Simulation summary

We ran r2SCAN+rVV10 on a surface Zr atom (bonded to 6 O, and to S of the adsorbate; 1.2 Å below the adsorbate-free surface's top heavy atom) beside reacted PhSH (split into C6H5S (on Zr) and H (on O)) on hydroxylated monoclinic ZrO₂(-111) surface (4.5 bridging OH/nm²) (adsorption density 0.75 nm⁻²) (remark: other products may be lower) and found that its Zr-O bond length (min) is 2.07 Å, its maximum bond distance r_max(Zr–O) is 2.27 Å and its Zr–S bond length to the adsorbate is 2.73 Å.